Computed values

formula, symmetry, system, functional, remark, result
BaCu2As2 (barium copper arsenide), "P4/nmm, #129", [001]–[100] shear strain: +2.4%, r2SCAN, -, minimum optical phonon frequency ω_min at the Γ point (imaginary modes negative) 56.49 1/cm
Mg5S4Se, I4/mmm, -, LDA, -, ΔEf -1.53 eV/atom
ZnSr2O2Cl2, "C2/m, #12", -, AM05, -, minimum optical phonon frequency ω_min at the Γ point (imaginary modes negative) 68.54 1/cm
Li-Rh-Mg compound LiRh2Mg, "Fm-3m, #225", -, r2SCAN, without LO-TO splitting, highest phonon wavenumber at q = 0 (without LO–TO splitting) 412 1/cm